Simulation summary

monoclinic WHfO5 [Pm] / DFT-PBEsol / calculated density 7.711 g/cm^3 / mean NN distance 1.895 angstrom / unit-cell parameter a 3.875 angstrom / lattice constant b 3.795 angstrom / c 6.557 angstrom / cell angle beta (conventional cell) 98.99 °
tetragonal AlSn2 [I4/mmm] / DFT-PBE / calculated density 6.000 g/cm^3 / mean NN distance 3.057 angstrom / unit-cell parameter a 3.456 angstrom / c 12.25 angstrom / avg. NN distance at the Sn site (12 neighbors) 3.325 angstrom
monoclinic SnSSe [P2/m] / PBE+D3(BJ) / calculated density 5.279 g/cm^3 / mean NN distance 2.638 angstrom / unit-cell parameter a 5.927 angstrom / lattice constant b 3.757 angstrom / c 6.490 angstrom / cell angle beta (conventional cell) 90.62 °
monoclinic InB5N4P2 [Cm] / rev-vdW-DF2 / calculated density 3.240 g/cm^3 / mean NN distance 1.588 angstrom / unit-cell parameter a 14.22 angstrom / lattice constant b 2.849 angstrom / c 8.428 angstrom / cell angle beta (conventional cell) 120.6 °